Within r2SCAN+rVV10, Sb_4/(2×2)-O/Ru(0001) (θ_O = 0.25 ML, O at hcp sites) (most stable three-dimensional or standing geometry) (remark: the slab's magnetism may be an artefact) is found to have a shortest Sb-Sb internuclear distance in the cluster of 2.75 Å, a d<sub>min</sub>(Ru_surf) of 2.57 Å, a Bader charge transfer from the cluster to the support (positive when the cluster loses electrons) of 0.88 e, a net spin magnetization of the cluster by Hirshfeld partitioning of 0.0 μ_B and a binding energy of the cluster to the surface, relative to the free cluster in the same frozen geometry (positive if bound) of 7.86 eV.